Simulation summary

180° domain wall on (010) in ferroelectric orthorhombic Pca2_1 HfO2 with Y substituted for Hf at the wall, with the tetragonal pattern reversed and the polar layers in register, which is locally Pbca, at +1% biaxial strain across the polar axis, charge -1, defect at (0, 0, 0) of the non-polar parent's cell, one defect per 53 Å² of wall by PBEsol on r²SCAN+rVV10 geometries (remark: not checked against measurements; uncorrected for its images' field, which can attract the wall) => trapping energy of the defect at the domain wall, positive if attractive 0.046 eV, magnitude of the energy change of the defect from one domain to the other 0.000 eV
atomic Si on O-precovered Ru(0001) (11.8 O/nm²), surface cell area 1.02 nm² by rev-vdW-DF2 => closest Si(ads)–Ru(surf) contact 2.44 angstrom
gas-phase ion-pair formation e⁻ + Ta(CH2Ph)Cl4 → TaCl4⁻ + CH2Ph⁺ + e⁻ by r²SCAN-D4//ωB97X-D3(BJ) (remark: not checked against measurements; a ground state's spin is unsure) => reaction threshold energy from thermochemistry at 0 K 7.54 eV
non-crystalline In–Ga–Zn oxide with [In]:[Ga]:[Zn] = 2:1:2, O atom (bonded to 3 In at 2.07 to 2.13 Å), non-defective cell, melt-quench realization 4 by HSE06 on r²SCAN geometries (remark: such values missed their lab check; a learned potential made the glass; the sign means little, as η is near 1) => ¹⁷O QCC (C_Q) 5.19 MHz
aqueous cleavage of the Si-Cl bond of Si(OSiH3)2(OH)-Cl (a cluster model of SiO2 with leftover Cl) by HF, extra explicit waters: 3, etchant: 1 M, mechanism: associative by LC-ωPBE-D3(BJ)/SMD//B3LYP-D4 (remark: this method missed its lab check) => ΔG‡ at 25 °C (maximum rise in G from the reactants or any prior minimum) 48.4 kJ mol⁻¹, log10 of the per-bond transition state theory rate in s⁻¹ at 25 °C in 1 M etchant 4.3
amorphous InGaZnO4 (a-InGaZnO4), In atom (bonded to 5 O; 3.84 Å from the defect) at an O vacancy holding one H (charge -1; as H on metal; the missing O was bonded to 1 In, 2 Ga and 1 Zn; nearest metals Zn at 1.8 Å, Ga at 2.2 Å, Ga at 2.4 Å, In at 2.5 Å and Ga at 2.9 Å) by DFT-r2SCAN (remark: such values missed their lab check, which had only other elements; a learned potential made the glass; it may ionize in a larger cell; metals trap two of the electrons, and in HSE06 such forms are almost never as stable as charge +1; includes a lasting rearrangement of the glass) => ¹¹⁵In quadrupolar coupling constant C_Q 258 MHz, electric field gradient asymmetry parameter 0.44
amorphous SiO2 with 4.1 OH per nm², reaction O-[C3H9Si]* + RuCpEt(CO)2 → O-Ru(C5H5)(CO)2* + [C3H9Si]Et (RuCpEt(CO)2 = dicarbonyl(cyclopentadienyl)(ethyl)ruthenium) at a full inhibitor layer of (dimethylamino)trimethylsilane (bound by SiMe3(NMe2) + H* → SiC3H9* + C2H7N; 2.8 per nm²), less one molecule per cell,, 1.45 nm² cell, gas at 10 Pa by transition-state theory on rev-vdW-DF2//r²SCAN+rVV10 (remark: not checked against measurements; from a constrained structure, not a true saddle; one patch of a glass that a learned potential made; the final products' energy is unknown; the slab has a lower form; with estimated vibrations) => log10 of the net turnover frequency in s⁻¹ at 150 °C, neglecting competing reactions -55.7, log10 of the net turnover frequency in s⁻¹ at 250 °C, neglecting competing reactions -45.3, log10 of the net turnover frequency in s⁻¹ at 350 °C, neglecting competing reactions -38.2
isolated TiO2(001) slab of 6 cation layers cleaved from bulk anatase (I41/amd), 2×2 supercell, 3 HCl adsorbed on each surface per 57 Å² cell by one-shot HSE06 on r²SCAN+rVV10 orbitals and geometries (remark: not checked against measurements; sensitive to the arrangement of H; the k-mesh can miss a band edge) => ionization energy (IE) on the side with the higher vacuum energy 8.47 eV, ionization potential (IP) at the face with the lower vacuum level 8.43 eV
Ba3Li4Sb4 [Immm], crystal structure from r²SCAN, cell edges a, b, c in order of increasing length by r²SCAN + Boltzmann transport with a constant mean free path (remark: this method missed its lab check; without dispersion, so weakly bound layers or chains may lie too far apart; its Fermi surface is small, so slight doping could change this greatly; it has a gap, or nearly one, in some functional, so may be no metal; a component's sign depends on the scattering that is assumed; so anisotropic that a polycrystal's value can lie far from the mean; numerically unsure, as it hardly conducts in one direction) => 295 K ordinary Hall coeff. (low field, B along a, − for electrons, + for holes) 653 ×10⁻¹⁰ m³/C, weak-field ordinary Hall coefficient at 295 K with the magnetic field along the b axis 1030 ×10⁻¹⁰ m³/C, ordinary weak-field Hall coefficient at 295 K with the field along the c axis (negative for electron-like carriers) -57.9 ×10⁻¹⁰ m³/C, 295 K ordinary Hall coeff. (low field, avg. over directions, − for electrons, + for holes) 540 ×10⁻¹⁰ m³/C
the reaction Mo(CH2CHCH2)Cp(CO)2(g) + 4 HCHO(g) → Mo(s) + 4 C2H2(g) + 6 CO(g) + 5 H2(g) by rev-vdW-DF2 (remark: this method missed its lab check, putting depositions too far uphill) => ΔE_el for the reaction 12.68 eV, reaction Gibbs energy at 200 °C with all gaseous species at partial pressures of 1 bar 4.48 eV, reaction Gibbs energy at 300 °C with all gaseous species at partial pressures of 1 bar 3.05 eV, reaction Gibbs energy at 400 °C with all gaseous species at partial pressures of 1 bar 1.61 eV
tmeda adsorbed on Si-terminated CoSi2(111), tmeda: tetramethylethylenediamine by optB88-vdW//rev-vdW-DF2 (remark: the same calculation in rev-vdW-DF2 missed its lab check) => adsorption energy E_ads (negative = bound) -1.70 eV, E_form (ref. CH4(g), NH3(g), H2(g)) 4.01 eV
amorphous Si3N4 with 4.3 NH2 and 4.3 NH per nm², reaction N-H* + SiH3(NiPr2) → N-SiH3* + HNiPr2 (SiH3(NiPr2) = (diisopropylamino)silane), 1.16 nm² cell by rev-vdW-DF2//r²SCAN+rVV10 (remark: r2SCAN+rVV10 missed its lab check on barriers; a lower path may exist; its edge-sharing tetrahedra may be unusually reactive; one patch of a glass that a learned potential made; the slab has a lower form) => barrier height measured from the adsorbed state 1.17 eV, ΔE_TS (vs. separated reactants) 0.58 eV
Langmuir–Hinshelwood step H* + TiCl2* → TiCl* + HCl* over silicon-terminated C49-TiSi2(021) (a < c < b cell) by harmonic transition-state theory on optB88-vdW//rev-vdW-DF2 (remark: the same calculation in rev-vdW-DF2 missed its lab check on barriers; only an estimate, as no saddle converged) => log10 of the forward rate constant in s⁻¹ at 200 °C, per site at unit coverages -1.1, log10 of the forward rate constant in s⁻¹ at 300 °C, per site at unit coverages 1.7, log10 of the forward rate constant in s⁻¹ at 400 °C, per site at unit coverages 3.6, log10 of the reverse reaction rate per site in s⁻¹ at unit coverages and 300 °C 11.9
the gas-phase dissociative ionization e⁻ + SnH2(NCMe) → SnH2⁺ (as loosely held pieces) + MeCN + 2 e⁻, NCMe: acetonitrile by PBE0-D3(BJ)//ωB97X-D3(BJ) (remark: not checked against measurements) => reaction threshold energy from thermochemistry at 0 K 8.38 eV
non-crystalline In–Ga–Zn oxide with [In]:[Ga]:[Zn] = 3:1:1, Ga atom (bonded to 5 O at 1.88 to 2.01 Å), non-defective cell, melt-quench realization 3 by HSE06 on r²SCAN geometries (remark: such values missed their lab check; a learned potential made the glass) => NQCC C_Q for Ga-71 -11.8 MHz
coherent epitaxial V layer on the clean TiN(111) surface with Ti as the outermost substrate layer by DFT-PBEsol (remark: the same calculation in r2SCAN+rVV10 missed its lab check on wetting; the program warned about an electronic state; the slab's magnetism may be an artefact) => cohesive energy per atom of the first monolayer on the substrate, including film–substrate bonding, vs. free atoms (positive = bound) 5.32 eV